| Formula | Symmetry | System | Functional | Remark | Result |
|---|---|---|---|---|---|
| C20H28F2O4 | P21/c | - | PBEsol+D3(BJ) | doubtful | hole mass (harmonic mean over directions) 7.888 m_e |
| PtAlNi | P3m1, no. 156 | - | SevenNet-0 (machine-learned potential) | - | lowest optical phonon at the zone centre (negative if imaginary) 35.15 cm⁻¹ |
| SrCu2SiS4 | P-42c, no. 112 | - | DFT (r2SCAN) | - | formation energy -0.89 eV/atom |
| MnNi5Cu2 | I4/mmm, no. 139 | external pressure of 8 GPa | DFT-PBEsol | - | magnetic moment 0.58 μB/atom |
| FeCu2 | P2_1/m, no. 11 | - | SevenNet-l3i5 (machine-learned potential) | not the ground state | formation energy 0.13 eV/atom |
| In3NAs2 | P3m1, no. 156 | external pressure of 3 GPa | DFT (r2SCAN) | - | change in volume -3.929 % |
| Sc5PdGe4 | P4/mmm, no. 123 | - | DFT (r2SCAN) | - | lattice constant a 3.144 Å; lattice constant c 18.78 Å; density 5.560 g/cm³; mean distance to the nearest neighbour 2.897 Å |
| RbLiCdSe2 | I-4m2 | - | hybrid DFT (HSE06) | - | calculated smallest direct gap 2.513 eV |
| CdVF6 | Fm-3m, no. 225 | collinear AFM, moments changing sign from one (111) plane to the next | DFT (r2SCAN) | - | magnetic moment 0.00 μB/atom |
| Pt2Co4Pd | R3m, no. 160 | - | EAM (force field) | - | elastic constant C44 60.83 GPa; Poisson's ratio (Hill average) 0.357; longitudinal speed of sound in a polycrystal 4.642 km/s; transverse speed of sound in a polycrystal 2.191 km/s; elastic Debye temperature 312.7 K |
| CdFe3N4 | Pc | - | hybrid DFT (HSE06) | - | calculated band gap 0.00 eV |
| Ta4Nb2C3 | P3m1, no. 156 | - | DFT-PBEsol | - | lowest optical phonon at the zone centre (negative if imaginary) 59.90 cm⁻¹ |
| Nb3Hf2Ta3C8 | P2/m, no. 10 | - | MACE-MPA-0 (machine-learned potential) | without LO-TO splitting | highest zone-center phonon 703 cm-1 |
| LaZnSn2 | P2_1/m, no. 11 | lattice fixed to that of LaZnGe2 | DFT-PBEsol | - | density of states within about 0.2 eV of the Fermi level 0.405 states/eV per atom |
| Ag12Al5Ga | P-62m, no. 189 | - | hybrid DFT (HSE06) | - | calculated band gap 0.00 eV |
| Zr2IrAu | Pmc2_1, no. 26 | - | DFT-PBEsol | - | formation energy -0.74 eV/atom |
| C3BrN | P2_1/m, no. 11 | external pressure of 8 GPa | rev-vdW-DF2 | - | volume 13.5 Å³/atom |
| TiPtO4 | Cmmm, no. 65 | - | DFT (LDA) | - | density of states within about 0.2 eV of the Fermi level 0.119 states/eV per atom |
| Hf11Ru | Immm, no. 71 | (010) biaxial strain, ε = -3.6% | DFT (r2SCAN) | - | lattice constant a 4.604 Å; lattice constant b 7.792 Å; lattice constant c 13.94 Å; density 13.71 g/cm³; mean distance to the nearest neighbour 2.862 Å; shortest distance from Ru to its first shell of neighbours 2.717 Å |
| Hg2Mg2S3Te | P4mm, no. 99 | lattice fixed to that of Hg2Cd2S3Te | DFT (r2SCAN) | - | mean distance to the nearest neighbour 2.620 Å; mean distance from the Mg site to its first shell of neighbours 2.723 Å |
| LaYIr2Zn | Pmmn, no. 59 | external pressure of 1.5 GPa | DFT-PBEsol | - | density of states within about 0.4 eV of the Fermi level 0.579 states/eV per atom |
| TaMo2C2 | R-3m | - | DFT (r2SCAN) | - | volume 12.0 Å³/atom |
| Zn2Ni12CuAg | Cmmm | -2.25% biaxial strain in the (001) plane | DFT-PBEsol | - | volume 10.8 Å³/atom |
| KHg4Bi3 | P4/mmm, no. 123 | (001) biaxial strain, ε = -1.5% | DFT (r2SCAN) | - | lattice constant a 5.653 Å; lattice constant c 8.118 Å; density 9.397 g/cm³; mean distance to the nearest neighbour 3.129 Å; shortest distance from Hg to its first shell of neighbours 3.004 Å; longest distance from Hg to its first shell of neighbours 3.215 Å |